[HSE] BaPtZnIn (R3m), (11-20) surface, 6.7 Å film (remark: doubtful: it includes the strain energy of another functional's geometry): surface energy = 0.68 J/m²
[r²SCAN] NdNi2P2 (I4/mmm), (100) surface, 3.9 Å film: surface energy = 1.42 J/m²
[optB88-vdW] NaBaAgSnSe4(100) surface (I-4, No. 82), d_slab = 3.7 Å (remark: doubtful: it includes the strain energy of another functional's geometry): surface energy = 0.37 J/m²
[r²SCAN] Sc2InN3 (P4/nmm), (100) surface, 6.4 Å film: surface energy = 2.38 J/m²
[PET-OMat-S (machine-learned potential)] InSn (I41/amd), (110) surface, 3.4 Å film: surface energy = 0.46 J/m²
[PET-OMat-S (machine-learned potential)] Ba2HgAsBi (Cmc21), (100) surface, 4.8 Å film: surface energy = 0.44 J/m²
[HSEsol] MnCo3Ga4 (P4/mmm), (110) surface, 5.9 Å film (remark: doubtful: it includes the strain energy of another functional's geometry): surface energy = 1.26 J/m²
[PBEsol+D3] CsAuF6(11-20) surface (R-3m, No. 166), d_slab = 16.1 Å: surface energy = 0.23 J/m²
[HSE] Ca2CuO2Cl2(100) surface (I4/mmm, No. 139), d_slab = 5.7 Å (remark: doubtful: it includes the strain energy of another functional's geometry): surface energy = 0.89 J/m²
[MACE-MPA-0 (machine-learned potential)] SrHOI(010) surface (Pnma, No. 62), d_slab = 8.4 Å: surface energy = 0.38 J/m²
[r²SCAN] CoNiCuAl(110) surface (F-43m, No. 216), d_slab = 7.9 Å (remark: doubtful: it includes the strain energy of another functional's geometry): surface energy = 1.83 J/m²
[GGA-PBEsol] Nb5In (P4/mmm), (110) surface, 9.6 Å film: surface energy = 2.11 J/m²
[r²SCAN+SOC] ScInS2(11-20) surface (P6_3/mmc, No. 194), d_slab = 9.2 Å (remark: doubtful: it includes the strain energy of another functional's geometry): surface energy = 0.63 J/m²
[HISS] LaRhIn2(001) surface (Cmcm, No. 63), d_slab = 7.9 Å (remark: doubtful: it includes the strain energy of another functional's geometry): surface energy = 1.29 J/m²
[LDA] Hf2WTiC4(11-20) surface (R3m, No. 160), d_slab = 7.9 Å (remark: doubtful: it includes the strain energy of another functional's geometry): surface energy = 3.75 J/m²
[SOGGA] LaYBi(100) surface (I4/mmm, No. 139), d_slab = 8.9 Å (remark: doubtful: it includes the strain energy of another functional's geometry): surface energy = 1.02 J/m²
[GGA-PBEsol] MgYAl(10-10) surface (P6_3/mmc, No. 194), d_slab = 4.4 Å: surface energy = 1.45 J/m²
[HSE] rock salt YS(001) surface (Fm-3m, No. 225), d_slab = 16.4 Å (remark: doubtful: it includes the strain energy of another functional's geometry): surface energy = 0.58 J/m²
[PET-OMAD-S (machine-learned potential)] Cd4HgSTe4 (R3m), (11-20) surface, 4.5 Å film: surface energy = 0.19 J/m²
[HISS] Bi2O2Se(001) surface (C2/c, No. 15), d_slab = 11.5 Å (remark: doubtful: it includes the strain energy of another functional's geometry): surface energy = 0.34 J/m²
[MACE-MPA-0 (machine-learned potential)] Ca3Ni2Ga3(010) surface (C2/m, No. 12), d_slab = 6.1 Å: surface energy = 1.00 J/m²
[PET-OMAD-S (machine-learned potential)] TaWN(11-20) surface (P3m1, No. 156), d_slab = 7.6 Å: surface energy = 2.65 J/m²
[GGA-PBEsol] LiLuTe2(11-20) surface (R-3m, No. 166), d_slab = 14.7 Å: surface energy = 0.67 J/m²
[N12] CsBC2F8(010) surface (P2_1/m, No. 11), d_slab = 7.5 Å (remark: doubtful: it includes the strain energy of another functional's geometry): surface energy = 0.03 J/m²